Within SCAN, Hg₂SnGeP₄ (space group I4̄, no. 82) (remark: doubtful: it includes the strain energy of another functional's geometry) is found to have a formation energy from the elements of 0.0 eV/atom.
Within HSE06 hybrid DFT, TaV3In2C2 (space group P3m1) (remark: doubtful: it includes the strain energy of another functional's geometry) is found to have a formation energy from the elements of -0.5 eV/atom.
Within HSE06 hybrid DFT, VAu₃ (space group Pm3̄m, no. 221) is found to have a formation energy from the elements of -0.1 eV/atom.
Within OFR2, CaHfSb (space group P4/nmm, no. 129) is found to have a formation energy from the elements of -0.7 eV/atom.
Within PET-MAD-S 1.6 (machine-learned potential), Li₂ZnGeS₄ (space group I4̄2m, no. 121) is found to have a formation energy from the elements of -1.1 eV/atom.
SrAg₄ (space group I4/mmm, no. 139) was studied in HSE06 hybrid DFT, where its formation energy from the elements equals -0.1 eV/atom.
Within DFT-LDA, Ti₂Bi₅O₁₂ (space group C2/m, no. 12) is found to have a formation energy from the elements of -1.9 eV/atom.
Sc₃CuGa₂AlGe₂ (space group Amm2, no. 38) was studied in r²SCAN+SOC, where its formation energy from the elements equals -0.7 eV/atom.